Calculated properties

[r²SCAN+rVV10] clean amorphous Al2O3, full inhibitor layer of (dimethylamino)trimethylsilane (bound by SiMe3(NMe2) → SiC4H12N* + CH3*), surface cell area 1.11 nm², 0.9 molecules nm⁻² (remark: one more molecule would fit; one patch of a glass that a learned potential made): projected vdW area of the molecules per unit surface area, overlaps counted once = 0.50, maximum pinhole diameter = 5.5 Å, average adsorbate height above the surface (to the top atom of each molecule) = 4.0 Å
[r²SCAN+rVV10] bare ruthenium(0001), inhibitor layer of benzotriazole (bound by benzotriazole → C6H5N3*), surface cell area 1.57 nm², 0.6 molecules nm⁻²: projected vdW area of the molecules per unit surface area, overlaps counted once = 0.28, maximum pinhole diameter = 7.6 Å, average adsorbate height above the surface (to the top atom of each molecule) = 2.7 Å
[r²SCAN+rVV10] a-Si3N4 surface bearing 4.3 NH2 groups and 4.3 NH groups per nm², inhibitor layer of imidazole (bound by imidazole → C3H3N2* + H*, opening a bond of the surface), surface cell area 1.16 nm², 0.9 molecules nm⁻² (remark: one patch of a glass that a learned potential made; sensitive to the site; the slab has a lower form; this layer may not form): projected vdW area of the molecules per unit surface area, overlaps counted once = 0.22, maximum pinhole diameter = 8.6 Å, average adsorbate height above the surface (to the top atom of each molecule) = 3.5 Å
[r²SCAN+rVV10] amorphous SiO2 with 4.1 OH per nm², inhibitor layer of bis(dimethylamino)dimethylsilane (bound by SiMe2(NMe2)2 + H* → SiC4H12N* + C2H7N), 1.45 nm² cell, 0.7 molecules per nm² (remark: one patch of a glass that a learned potential made; the slab has a lower form): projected vdW area of the molecules per unit surface area, overlaps counted once = 0.25, maximum pinhole diameter = 9.5 Å, average adsorbate height above the surface (to the top atom of each molecule) = 3.2 Å
[r²SCAN+rVV10] bare tungsten(110), inhibitor layer of pyridine (bound by pyridine → C5H4N* + ½ H2), surface cell area 1.48 nm², 0.7 molecules nm⁻²: projected vdW area of the molecules per unit surface area, overlaps counted once = 0.22, maximum pinhole diameter = 8.7 Å, average adsorbate height above the surface (to the top atom of each molecule) = 2.9 Å